Calculations on a (0001) slab in vacuum with 2 cation layers cleaved from bulk wurtzite ZnO (space group P6_3mc) (2×2 cell (36 Å²), adsorbed ion pairs at 2 per cell, F⁻ on the positive face, H⁺ on the negative face) with PBEsol on r2SCAN+rVV10 geometries (remark: not checked against measurements; sensitive to the arrangement of H) yield an electron potential energy in vacuum outside the positive polar surface minus that outside the negative one of 1.71 eV.

With harmonic transition-state theory on r2SCAN+rVV10//rev-vdW-DF2, we obtain for the loss of chlorine from Al(CH3CH(CH2)CH3)2Cl* to form Al(CH3CH(CH2)CH3)2* and Cl* on aluminum-terminated Al3Ta(110) (remark: the same calculation in rev-vdW-DF2 missed its lab check on barriers) a base-10 logarithm of the per-site reverse rate constant in s⁻¹ at 300 °C and unit coverages of 12.1 and a log10 of the probability of reaction per surface impingement from the gas at 300 °C of 0.0.

Calculations on wurtzite AlN with Mg on 37.5% of the cation sites and W on 12.5% of the cation sites (stress-free, one quasi-random Al24Mg18W6N48 cell) with HSE06 (remark: the same calculation in r2SCAN+rVV10 missed its lab check) yield an in-plane optical dielectric constant (perpendicular to c) of 4.95 and an electronic dielectric constant along [0001] of 5.34.

With rev-vdW-DF2, we obtain for the decomposition of surface-bound CH2CHCCH to surface-bound CH2CHCC and hydrogen adatom on Mo(111) (remark: not checked against measurements) a surface reaction energy ΔE, each adsorbate in its own cell of -0.45 eV.